Simulation summary

Crystal  Space group  Case  Functional  Remark  Surface energy [J/m²]
AlNi6Ti5 (001)  Immm  17.9 Å film  DFT (PBEsol)  -  2.13
LuKO2 (11-20)  R-3m  8.4 Å film  GAM  doubtful: it includes the strain energy of another functional's geometry  1.14
MgCaGe (100)  Pnma  18.5 Å film  HSE06 hybrid DFT  -  0.86
NiBaSi (001)  Cmce  11.3 Å film  r2SCAN+rVV10  -  1.35
ordered K0.5Na0.5HgBr3 (11-20)  R-3  10.7 Å film  DFT (PBEsol)  doubtful: the cells may differ in a second way, such as a distortion that only some of them made, so their differences needn't come from the stated change  0.09
α-osmium tetraphosphide (010)  -  18.7 Å film  MACE-MPA-0 (machine-learned potential)  -  1.40
CuIrCa4 (001)  C2/c  5.3 Å film  optB88-vdW  doubtful: it includes the strain energy of another functional's geometry  0.56
PtPdSb2 (10-10)  P-3m1  14.3 Å film  HSE06 hybrid DFT  doubtful: it includes the strain energy of another functional's geometry  0.66
Y5LaSb6 (010)  C2/m  13.1 Å film  r2SCAN meta-GGA  -  1.15
Y6C2PS3 (010)  C2/m  5.6 Å film  r2SCAN+SOC  -  1.98
RhCa2F8 (001)  C2/m  4.2 Å film  HSE06 hybrid DFT  -  0.29
BiSnAg2Au2 (100)  I4mm  4.1 Å film  r2SCAN+SOC  doubtful: it includes the strain energy of another functional's geometry  0.65